Crystal; Symmetry; Case; Theory; Remark; Result
a-InGaO (In:Ga = 1:1); -; "H atom (neighbours In at 1.83 Å (which has 4 O), In at 2.01 Å (5 O); nearest O at 2.33 and 2.46 Å) at an O vacancy holding one H (charge -1; as H on metal; the missing O was bonded to 3 In and 1 Ga; nearest metals Ga at 1.7 Å, In at 2.0 Å, In at 2.4 Å, In at 2.7 Å and In at 2.9 Å)"; LAK on r2SCAN geometries; "such values missed their lab check, which had only other elements; a learned potential made the glass; the structure isn't a minimum in HSE06; it may ionize in a larger cell; metals trap two of the electrons, and in HSE06 such forms are almost never as stable as charge +1"; "C_Q(²H) 0.047 MHz; quadrupolar asymmetry 0.55"
Ir(CH2CHCHCH)Cp adsorbed on Ir(100); -; -; rev-vdW-DF2; -; "net Bader charge of the adsorbate 0.15 e; work function shift on adsorption at 1 adsorbate per 1.86 nm² -1.23 eV; highest harmonic vibrational frequency of the adsorbate 3160 1/cm"
the reaction 3 MoO2Br2(g) + 4 SiH4(g) → Mo(s) + 2 MoOBr3(g) + 4 SiO(g) + 8 H2(g); -; -; rev-vdW-DF2; this method missed its lab check, putting depositions too far uphill; "ΔEel for the reaction 5.75 eV; ΔG at 200 °C with each gas at 1 bar 0.97 eV; ΔG at 300 °C with each gas at 1 bar 0.06 eV; ΔG at 400 °C with each gas at 1 bar -0.87 eV"
HfO2; Pca21; F on O's site next to Sc on Hf's site, in its lowest form at each charge; r2SCAN; not checked against measurements; "defect relaxation volume for q = 0 0.4 Å3; slope of the defect formation energy versus biaxial strain in the (001) plane (tensile positive) for charge state 0 8 meV/%; strain derivative of the defect formation energy under uniaxial tension along [100], charge state 0 4 meV/%"
Si vacancy near the SiO2/4H-SiC interface on the polar faces (model 3); -; 0.6 Å into 4H-SiC from interface 1, the Si face (0001) against SiO2, site bonded to 3 C + 1 O; HSE06; "one site in one model; the defect moves or rebonds away from this site; includes a wider rearrangement of the stack; its rebonding leaves an atom further out short of a bond; a broken-symmetry spin state; this method missed its lab check; includes rebonding"; "vertical transition level for charge +1 to 0 above the VBM of 4H-SiC 3.09 eV; ionic relaxation energy in charge state 0 after a vertical transition from charge state +1 1.24 eV; vertical transition level for charge 0 to +1 above the VBM of 4H-SiC 1.08 eV; ionic relaxation energy in charge state +1 after a vertical transition from charge state 0 0.78 eV; configuration-coordinate difference ΔQ between the +1 and 0 charge states 14.5 amu^½ Å"
adsorbate-free Ge(100) with buckled Ge-Ge dimers in a p(2×2) arrangement; -; F atom (bonded to W, and to Ge of the surface) of intact adsorbed WF6, adsorbed at a surface density of 0.78 × 10¹⁴ per cm²; r2SCAN ΔSCF on r2SCAN+rVV10 geometries; "its lab check passed, but had no case like this; partly dissociated, with a bond stretched by over 18%"; F 1s BE (vs. E_vac of the adsorbate-free surface, one-point calibration to experiment) 689.44 eV
3C-gallium phosphide; -; Si_Ga–O_P, charge +1, spin 1/2, about Cs symmetry, nucleus: O with 1 Si at 1.64 Å and 1 Ga at 2.00 Å, part of the defect, 2.96 Å from the atom with the most spin; HSE06; this charge is never the stable one; "oxygen-17 hyperfine interaction tensor eigenvalue closest to zero -143 MHz; ¹⁷O A-tensor eigenvalue of intermediate magnitude -145 MHz; largest-magnitude principal value of the ¹⁷O hyperfine tensor -158 MHz; core correction A1c to the ¹⁷O Fermi-contact hyperfine coupling 0.07 MHz"
rhodium in place of an zirconium atom in amorphous ZrB2; -; mean value over the sites sampled; r2SCAN; "not checked against measurements; a learned potential made the glass; some hops differ from the host atom's; sites were chosen for an easy hop of the host's atom"; "binding energy with an adjacent zirconium vacancy, positive when binding is favorable 0.04 eV; ΔEa vs Zr self-diffusion, vacancy hop (barrier difference − binding) 0.14 eV"
gas-phase addition reaction between MoO2(acac)2 and HI that gives MoO(acac)2(OH)I; -; acac: acetylacetonate; transition-state theory with Eckart tunneling on PW6B95-D3(BJ)//ωB97X-D3(BJ); "not checked against measurements; may be far slower at low pressure"; "decadic logarithm of the reaction rate constant in cm³ per molecule per second at 100 °C in the high-pressure limit -22.0; decadic logarithm of the reaction rate constant in cm³ per molecule per second at 200 °C in the high-pressure limit -20.4; decadic logarithm of the reaction rate constant in cm³ per molecule per second at 300 °C in the high-pressure limit -19.3; decadic logarithm of the reaction rate constant in cm³ per molecule per second at 400 °C in the high-pressure limit -18.5"
GaAlAs2 (P-4m2) doped with tellurium to 6.8×10²⁰ cm⁻³ (3.12% of the arsenic sites); -; atomically ordered alloy, neutral dopants on a regular lattice, r2SCAN cell of the dopant-free crystal, SOC off; r2SCAN; "the same calculation in HSE06 missed its lab check; the sampled k-points may miss some valleys"; "EF − E_VBM 1.878 eV; upward shift of the absorption onset energy 0.363 eV; electron optical mass 0.327 m0; intraband plasma frequency 1.70 eV"
amorphous In-Ga-Zn oxide (In:Ga:Zn = 2:1:3); -; "Zn atom (bonded to 4 O; 3.34 Å from the defect) at an O vacancy with one H 3.6 Å away (charge -1; as H on metal; the missing O was bonded to 1 In, 2 Ga and 1 Zn; the metals nearest to the vacant site are Ga at 1.3 Å, In at 1.7 Å, Zn at 2.7 Å, Ga at 3.1 Å and Zn at 3.3 Å)"; HSE06 on r2SCAN geometries; "such values missed their lab check; a learned potential made the glass; metals trap two of the electrons, and in HSE06 such forms are almost never as stable as charge +1"; ⁶⁷Zn quadrupolar coupling constant C_Q 16.7 MHz
α-Al2O3 (0001), clean surface; -; reaction Al* + 3 HCl(g) + 2 N2H4(g) → Al vacancy holding 3 H + AlCl3(N2H4)2(g) at a top Al atom (originally bonded to 3 O), 1.37 nm² surface cell; HSE06-D3(BJ)//r2SCAN+rVV10; not checked against measurements; overall reaction energy per atom removed -4.04 eV